Simulation summary

SiHBr3 on Si-terminated ZrSi2(021) (cell axes c < a < b) by rev-vdW-DF2 => smallest bond length between H of the adsorbate and Zr of the surface 2.26 Å, Br-Si bond length of the adsorbed species 2.21 Å, Si-H bond length of the adsorbed species 1.50 Å